Formula, Space group, Theory, L*, a* (CIELAB colour), Colour coordinate b*, Metric chroma C*ab
InAu6Ti2, C2/m, r²SCAN, 79, -1, 2, 2
Al2PtMg, Cmcm, r²SCAN, 79, 7, 7, 10
NiZrHf, Fddd, r²SCAN, 82, -2, 5, 5
ScHf3, Pmmn, r²SCAN, 79, -6, 1, 6